compound  symmetry  system  experiment  functional  result
Na5Sc3Mo2O10  C2/m  -  -  DFT-r2SCAN  largest site-resolved magnetic moment 1.15 μB; saturation magnetic polarisation Js 0.00 T; E(lowest non-FM order) − E(FM) -169 meV per magnetic atom
URu3B2  P6/mmm  (11-20) surface  -  DFT-r2SCAN  surface energy 2.41 J/m²
RbTi(CO3)2  R-3m  -  -  r2SCAN+rVV10  largest site-resolved magnetic moment 0.68 μB; saturation magnetic polarisation Js 0.00 T; E(lowest non-FM order) − E(FM) -4 meV per magnetic atom
NaNi2AlO6  C2/m  -  -  r2SCAN+rVV10  volume 10.8 Å³ per atom
CsIrO2  Cmcm  -  -  a learned potential, which relaxed it where DFT didn't  volume after relaxation with a machine-learning potential only 21.21 Å³ per atom; formation energy after relaxation with a machine-learned potential only -1.041 eV per atom; energy above the convex hull after relaxation with a machine-learned potential alone 88 meV atom⁻¹
PtRuF6  R-3  -  -  r2SCAN linear response, Monte Carlo  Néel temperature from linear-response theory 252 K
SrAgP  P63/mmc  -  -  DFT-HSE06  calculated band gap Eg 0.88 eV
CsZnAs  P6_3/mmc  -  -  r2SCAN+rVV10, from the elastic constants  longitudinal sound velocity vl (polycrystalline average) 3.68 km/s; shear-wave speed in the polycrystal 2.19 km/s; Debye characteristic temperature from elastic data 229 K
CsAuTe  R-3c  -  -  r2SCAN+rVV10  enthalpy of formation -0.75 eV per atom
V5O4(PO4)2  P1  -  -  DFT-r2SCAN  largest site-resolved magnetic moment 1.80 μB; saturation magnetic polarisation Js 0.06 T; E(lowest non-FM order) − E(FM) -83 meV per magnetic atom
Mn3FeSb4  P63/mmc  -  -  DFT-r2SCAN  mass per unit volume 7.03 g cm⁻³; energy above the lowest-energy combination of other phases 63 meV atom⁻¹; E_coh per atom 3.18 eV per atom; N(EF) 0.59 per eV per atom
AcAuTe  Pnma  -  -  DFT-r2SCAN  total magnetic moment per atom 0.00 Bohr magnetons per atom
uranium oxytelluride  P4/nmm  -  density 10.55 g/cm³ (tetragonal)  DFT-r2SCAN  mass per unit volume 10.19 g cm⁻³; E_coh per atom 5.93 eV per atom; N(EF) 0.23 per eV per atom
HfO(OH)Cl  P3m1  -  -  DFT-r2SCAN  total magnetic moment per atom 0.00 Bohr magnetons per atom
CsAuUSe3  Cmcm  -  -  r2SCAN+rVV10  mass per unit volume 7.52 g cm⁻³; energy above the lowest-energy combination of other phases -31 meV atom⁻¹; E_coh per atom 4.38 eV per atom
double perovskite Ba2MnMoO6  Fm-3m  start: r²SCAN  -  DFT (r2SCAN)  r2SCAN mean-field band gap underlying one-shot GW 0.97 eV
KCuMnO3  C2/c  -  -  DFT-r2SCAN  total magnetic moment per atom 0.00 Bohr magnetons per atom
Sr2Pt3O8  R-3m  -  -  DFT-r2SCAN  total magnetic moment per atom 0.00 Bohr magnetons per atom
CdNi4O8  R-3m  -  -  r2SCAN+U  volume 11.7 Å³ per atom
Rb2CoPdF6  Fm-3m  -  -  r2SCAN+U  total magnetic moment per atom 0.50 Bohr magnetons per atom
BaSrNiPoO6  F-43m  -  -  r2SCAN+U  enthalpy of formation -1.97 eV per atom
silver tetraiodozincate  I-4  -  -  DFT-PBE  calculated band gap Eg 2.00 eV
Hf2As3PS4  R3m  -  -  r2SCAN+rVV10  total magnetic moment per atom 0.00 Bohr magnetons per atom
Ce2(CN2)N2  C2/m  no spin  -  r2SCAN+rVV10  volume 14.1 Å³ per atom
ZnMn4O5  I-4  -  -  r2SCAN+U  largest site-resolved magnetic moment 3.99 μB; saturation magnetic polarisation Js 0.00 T; E(lowest non-FM order) − E(FM) -142 meV per magnetic atom
Sc3Pb  Pm-3m  -  -  DFT-r2SCAN  bulk modulus B 66 GPa
LaRh2Be2  I4/mmm  -  -  DFT-PBE  mass per unit volume 7.52 g cm⁻³; energy above the lowest-energy combination of other phases 79 meV atom⁻¹; E_coh per atom 5.14 eV per atom; N(EF) 0.39 per eV per atom
SnRu2Se2I4  C2/m  -  -  DFT-r2SCAN  largest site-resolved magnetic moment 0.36 μB; saturation magnetic polarisation Js 0.00 T; E(lowest non-FM order) − E(FM) -10 meV per magnetic atom
SrNiO2  Cmcm  -  -  DFT-HSE06  total magnetic moment per atom 0.00 Bohr magnetons per atom
LiRhSe2  P-3m1  -  -  r2SCAN+rVV10  total magnetic moment per atom 0.00 Bohr magnetons per atom
Sr3Mn3W2O12  P1  -  -  r2SCAN+U  total magnetic moment per atom 0.00 Bohr magnetons per atom
YMn3O5  P2_1/m  -  -  DFT-r2SCAN  volume 11.2 Å³ per atom